Calculated properties

* orthorhombic K₂S₃(010) covered by cubic LiCl(100): r2SCAN+rVV10 work per unit area to separate the interface into two free surfaces 0.400 J m⁻², shortest interatomic distance across the interface 2.50 Å, interfacial dipole 1.09 eV
* cubic NaCl(100) covered by tetragonal Nb₅Se₄(110): r2SCAN+rVV10 (remark: this method failed a lab check: work of separation) work per unit area to separate the interface into two free surfaces 0.334 J m⁻²
* cubic Nb₃Te(111) covered by cubic Al(111): r2SCAN+rVV10 work per unit area to separate the interface into two free surfaces 3.21 J m⁻², shortest interatomic distance across the interface 2.71 Å, work function difference (Al minus Nb₃Te) 0.471 eV
* cubic CoSi₂(111) covered by tetragonal In(101): r2SCAN+rVV10 work per unit area to separate the interface into two free surfaces 1.76 J m⁻², shortest interatomic distance across the interface 2.60 Å, work function difference (In minus CoSi₂) -1.25 eV
* orthorhombic Hf₃AlN(001) covered by monoclinic MoO₂(101̄): r2SCAN+rVV10 work per unit area to separate the interface into two free surfaces 3.17 J m⁻², shortest interatomic distance across the interface 1.92 Å, work function difference (MoO₂ minus Hf₃AlN) 1.13 eV
* trigonal MgBr₂(0001) covered by trigonal CaI₂(0001): r2SCAN+rVV10 work per unit area to separate the interface into two free surfaces 0.150 J m⁻², shortest interatomic distance across the interface 3.80 Å, interfacial dipole 0.0432 eV
* Pnma Sr2Ge(010) on C2/c Y2SiO5(11-1): r2SCAN+rVV10 work per unit area to separate the interface into two free surfaces 1.44 J m⁻², shortest interatomic distance across the interface 2.38 Å, interfacial dipole 1.10 eV
* monoclinic Bi₂Ti₄O₁₁(100) covered by SiO₂(100) (I4̄2d): r2SCAN+rVV10 work per unit area to separate the interface into two free surfaces 0.285 J m⁻², shortest interatomic distance across the interface 1.63 Å, interfacial dipole 0.893 eV
* cubic Mg₂Ge(110) covered by cubic Li₂Te(110), coincidence cell 3: r2SCAN+rVV10 work per unit area to separate the interface into two free surfaces 1.26 J m⁻², shortest interatomic distance across the interface 2.66 Å, interfacial dipole -0.561 eV
* Fm-3m NaBr(110) on P63mc ZnS(10-10) [4H polytype]: r2SCAN+rVV10 work per unit area to separate the interface into two free surfaces 0.371 J m⁻², shortest interatomic distance across the interface 2.51 Å, interfacial dipole -0.963 eV
* I4/mmm CaO2(001) on P42/mnm MgSb2O6(100): r2SCAN+rVV10 work per unit area to separate the interface into two free surfaces 0.411 J m⁻², shortest interatomic distance across the interface 2.48 Å, interfacial dipole -0.452 eV
* P63/mmc InSe(0001) on Fm-3m CaF2(111): r2SCAN+rVV10 work per unit area to separate the interface into two free surfaces 0.300 J m⁻², shortest interatomic distance across the interface 3.39 Å, interfacial dipole -0.0447 eV
* Pnnm RuP2(010) on Cmcm MgTi2O5(001): r2SCAN+rVV10 work per unit area to separate the interface into two free surfaces 0.888 J m⁻², shortest interatomic distance across the interface 2.62 Å, interfacial dipole 1.42 eV
* cubic Mg₂Sn(111) covered by hexagonal AlN(112̄0): r2SCAN+rVV10 work per unit area to separate the interface into two free surfaces 0.992 J m⁻², shortest interatomic distance across the interface 2.05 Å, interfacial dipole 0.202 eV
* cubic Na(110) covered by hexagonal Ti₂InN(0001): r2SCAN+rVV10 work per unit area to separate the interface into two free surfaces 1.49 J m⁻², shortest interatomic distance across the interface 2.97 Å, work function difference (Ti₂InN minus Na) 1.84 eV
* trigonal BaMg₂Sb₂(0001) covered by cubic SrCl₂(111), coincidence cell 2: r2SCAN+rVV10 work per unit area to separate the interface into two free surfaces 0.230 J m⁻², shortest interatomic distance across the interface 2.65 Å, interfacial dipole -0.519 eV
* tetragonal SnO₂(101) covered by tetragonal ZnF₂(101), coincidence cell 3: r2SCAN+rVV10 work per unit area to separate the interface into two free surfaces 2.58 J m⁻², shortest interatomic distance across the interface 1.96 Å, interfacial dipole -0.203 eV
* cubic YNiBi(110) covered by cubic MgO(100), coincidence cell 2: r2SCAN+rVV10 work per unit area to separate the interface into two free surfaces 0.633 J m⁻², shortest interatomic distance across the interface 2.35 Å, interfacial dipole -1.31 eV
* cubic Ge(110) covered by hexagonal LaZn₅(101̄0), coincidence cell 3: r2SCAN+rVV10 (remark: this method failed a lab check: work of separation) work per unit area to separate the interface into two free surfaces 2.22 J m⁻²
* cubic BeS(110) covered by cubic GaAs(110): r2SCAN+rVV10 work per unit area to separate the interface into two free surfaces 0.183 J m⁻², shortest interatomic distance across the interface 3.44 Å, interfacial dipole 0.0227 eV
* orthorhombic Co₂Si(100) covered by W(110) (Im3̄m), coincidence cell 2: r2SCAN+rVV10 work per unit area to separate the interface into two free surfaces 5.58 J m⁻², shortest interatomic distance across the interface 2.32 Å, work function difference (W minus Co₂Si) 0.968 eV
* hexagonal Ta₂AlC(0001) covered by tetragonal TiAl(101): r2SCAN+rVV10 work per unit area to separate the interface into two free surfaces 4.68 J m⁻², shortest interatomic distance across the interface 2.66 Å, work function difference (TiAl minus Ta₂AlC) -0.714 eV
* hexagonal AlN(112̄0) covered by hexagonal Os(101̄1): r2SCAN+rVV10 (remark: this method failed a lab check: work of separation) work per unit area to separate the interface into two free surfaces 2.85 J m⁻²
* cubic CaS(100) covered by orthorhombic SrNbO₃(010): r2SCAN+rVV10 (remark: this method failed a lab check: work of separation) work per unit area to separate the interface into two free surfaces 1.74 J m⁻²